{"formula": "triclinic C18H28Cl4N4O10S2Zn", "sg": "P-1", "xc": "DFT-r2SCAN", "r2SCAN gap without the coupling [eV]": 3.64}
{"formula": "monoclinic HgCeK2S4", "sg": "P2/m", "xc": "DFT-r2SCAN", "r2SCAN gap without the coupling [eV]": 0.65}